Computed values

Q: What does r2SCAN meta-GGA give for BiSn$_2$La$_4$ (I$\bar{4}$2d, No. 122)?
A: The distance between the nearest lanthanum and tin atoms is 3.24 angstrom and the distance between the nearest lanthanum and bismuth atoms is 3.30 angstrom.

Task: estimate the r2SCAN meta-GGA result for ScY$_2$ (C2/m, No. 12).
Answer: Y–Y nearest-neighbor distance 3.33 angstrom and distance between the nearest yttrium and scandium atoms 3.39 angstrom

Q: What does r2SCAN meta-GGA give for CuLiRb$_2$H$_4$ (Fddd, No. 70)?
A: The distance between the nearest copper and hydrogen atoms is 1.66 angstrom, the distance between the nearest lithium and hydrogen atoms is 1.86 angstrom and the distance between the nearest rubidium and hydrogen atoms is 3.01 angstrom.

Q: What does r2SCAN meta-GGA give for Li$_2$AlCO$_7$P (P2$_1$/m, No. 11)?
A: The distance between the nearest carbon and oxygen atoms is 1.25 angstrom, the distance between the nearest phosphorus and oxygen atoms is 1.52 angstrom, the distance between the nearest aluminum and oxygen atoms is 1.83 angstrom and the distance between the nearest lithium and oxygen atoms is 1.96 angstrom.

Q: What does r2SCAN meta-GGA give for Rh3IrPt2 (P4/mmm)?
A: The distance between the nearest rhodium and iridium atoms is 2.67 angstrom, the Pt–Pt nearest-neighbor distance is 2.72 angstrom and the Rh–Rh nearest-neighbor distance is 2.72 angstrom.

Q: What does r2SCAN meta-GGA give for Pd$_2$Ca$_3$As$_4$ (C2/m, No. 12)?
A: The distance between the nearest palladium and arsenic atoms is 2.41 angstrom, the distance between the nearest calcium and palladium atoms is 3.09 angstrom and the distance between the nearest calcium and arsenic atoms is 3.12 angstrom.

Q: What does r2SCAN meta-GGA give for AuPdSrGe$_2$ (I$\bar{4}$m2, No. 119)?
A: The Ge–Ge nearest-neighbor distance is 2.56 angstrom, the distance between the nearest gold and germanium atoms is 2.58 angstrom, the distance between the nearest palladium and germanium atoms is 2.58 angstrom and the distance between the nearest strontium and palladium atoms is 3.41 angstrom.

Task: estimate the r2SCAN meta-GGA result for Pt$_6$La$_4$O$_{19}$ (I23, No. 197).
Answer: distance between the nearest platinum and oxygen atoms 1.97 angstrom and distance between the nearest lanthanum and oxygen atoms 2.50 angstrom

Task: estimate the r2SCAN meta-GGA result for Ag7BiF12 (R-3).
Answer: distance between the nearest silver and fluorine atoms 2.16 angstrom and distance between the nearest bismuth and fluorine atoms 2.27 angstrom

Task: estimate the r2SCAN meta-GGA result for Al$_6$Zn$_2$Rh (P$\bar{6}$2m, No. 189).
Answer: distance between the nearest rhodium and aluminum atoms 2.54 angstrom and distance between the nearest zinc and aluminum atoms 2.57 angstrom

Q: What does r2SCAN meta-GGA give for FeThH$_6$ (R$\bar{3}$m, No. 166)?
A: The distance between the nearest iron and hydrogen atoms is 1.55 angstrom and the distance between the nearest thorium and hydrogen atoms is 2.42 angstrom.

Task: estimate the r2SCAN+rVV10 result for C$_{26}$H$_{20}$Eu$_2$N$_4$O$_{18}$ (P$\bar{1}$, No. 2).
Answer: distance between the nearest hydrogen and oxygen atoms 0.98 angstrom, distance between the nearest hydrogen and carbon atoms 1.08 angstrom, distance between the nearest carbon and oxygen atoms 1.25 angstrom, distance between the nearest nitrogen and oxygen atoms 1.30 angstrom, C–C nearest-neighbor distance 1.38 angstrom and distance between the nearest europium and oxygen atoms 2.36 angstrom